crystal  case  method  remark  result
SiCl4* scission to SiCl3* + Cl* on Si-terminated IrSi (011) (axis convention b < a < c) precovered by 5.1 F nm⁻²  lateral cell area: 1.57 nm²  r2SCAN+rVV10//rev-vdW-DF2  the same calculation in rev-vdW-DF2 missed its lab check on clean surfaces' barriers; the barrier may be too high, as the path starts above the reactants' lowest state; the surface itself rearranges; the layer rearranges into a higher form than its reference, and a lower one may exist  activation barrier from the adsorbed reactant 2.20 eV; energy of the transition state relative to the gas-phase reactant 1.64 eV; energy of the transition state less that on the clean surface, both relative to the gas 1.35 eV
reaction SiH3Cl* → SiH2Cl* + H* on Si-terminated tetragonal MoSi2(112) precovered with 9.7 CO per nm²  lateral cell area: 1.24 nm²  RPBE//rev-vdW-DF2  the surface itself rearranges; the layer rearranges into a lower form than its reference; an adsorbed state may be short-lived; the layer has a lower arrangement that the search missed; counts from the reactant's rearranged layer; the top may be too high, as its layer is in a higher form than the reactant's; may include a further rebuilding of the surface; the reactant is unbound in this method, so this means little; the top lies below the separated reactants or products  activation barrier from the adsorbed reactant 1.45 eV
surface decomposition of AlH2(acac)* to AlH(acac)* + H* on Mo(110)  acac: acetylacetonate  rev-vdW-DF2  this method missed its lab check  activation barrier from the adsorbed reactant 0.07 eV; energy of the transition state relative to the gas-phase reactant -3.45 eV
surface reaction Al(CH3CH(CH2)CH3)2F(ads) → Al(CH3CH(CH2)CH3)F(ads) + CH3CH(CH2)CH3(ads) on Ni2Al3(10-11) with Al termination  -  optB88-vdW//rev-vdW-DF2  the same calculation in rev-vdW-DF2 missed its lab check  activation barrier from the adsorbed reactant 0.55 eV; energy of the transition state relative to the gas-phase reactant -1.77 eV
the reaction HCOOH* → CHOH* + O* on Ru(0001) precovered with 1.3 dmbd per nm²  1.59 nm² cell, dmbd: 2,3-dimethylbutadiene  RPBE//rev-vdW-DF2  -  activation barrier from the adsorbed reactant 0.94 eV
elementary step N2O* → NO* + N* on CO-covered Ir(111) with 7.8 preadsorbed CO per nm²  lateral cell area: 1.03 nm²  RPBE//rev-vdW-DF2  the layer rearranges into a higher form than its reference, and a lower one may exist; the barrier may be too high, as the path starts above the reactants' lowest state; the reactant is unbound in this method, so this means little  activation barrier from the adsorbed reactant 0.54 eV
step HCHO* → HCO* + H* on hfac-precovered Rh(111) (1.3 hfac/nm²)  1.57 nm² cell, hfac: hexafluoroacetylacetonate  rev-vdW-DF2  this method missed its lab check on clean surfaces' barriers  activation barrier from the adsorbed reactant 0.14 eV; reverse activation barrier from the separately adsorbed products 0.61 eV
*HCHO → *CH2 + *O on the Co/Si-terminated CoSi2(110) facet  -  optB88-vdW//rev-vdW-DF2  the same calculation in rev-vdW-DF2 missed its lab check  activation barrier from the adsorbed reactant 0.70 eV; energy of the transition state relative to the gas-phase reactant -1.32 eV
the reaction Ni(iPr-amd)2* → Ni(CH3CH(CH2)NC(CH3)NCH(CH3)CH3)(iPr-amd)* + H* on Al/Ni-terminated NiAl(110) precovered with 3.0 C2H5 per nm²  1.64 nm² cell, iPr-amd: N,N'-diisopropylacetamidinate  rev-vdW-DF2  this method missed its lab check on clean surfaces' barriers; the surface itself rearranges  activation barrier from the adsorbed reactant 1.50 eV
the reaction Si2Cl6* → SiCl2SiCl3* + Cl* on Si-terminated C54-TiSi2(111) precovered with 8.8 Cl per nm²  1.36 nm² cell  r2SCAN+rVV10//rev-vdW-DF2  the same calculation in rev-vdW-DF2 missed its lab check on clean surfaces' barriers; the surface itself rearranges; the layer rearranges into a lower form than its reference; the layer has a lower arrangement that the search missed; counts from the reactant's rearranged layer; the search may have missed a lower arrangement of the layer; may include a further rebuilding of the surface  activation barrier from the adsorbed reactant 2.17 eV
reaction Co(acac)3* → Co(CH3C(O)CHC(CH2)O)(acac)2* + H* on Co/Si-terminated CoSi(100) precovered with 3.8 I per nm²  1.56 nm² cell, acac: acetylacetonate  r2SCAN+rVV10//rev-vdW-DF2  the same calculation in rev-vdW-DF2 missed its lab check on clean surfaces' barriers; the search may have missed a lower arrangement of the layer; the slab's lower magnetic state isn't used  activation barrier from the adsorbed reactant 1.18 eV; energy of the transition state less that on the clean surface, both relative to the gas 1.34 eV
reaction Ni(iPr-dad)2* → Ni(iPr-dad)* + iPr-dad* on Ni/Si-terminated NiSi(111) precovered with 3.9 I per nm²  1.54 nm² cell, iPr-dad: 1,4-diisopropyl-1,4-diazabutadiene  r2SCAN+rVV10//rev-vdW-DF2  the same calculation in rev-vdW-DF2 missed its lab check on clean surfaces' barriers; a lower path may have been missed  activation barrier from the adsorbed reactant 0.69 eV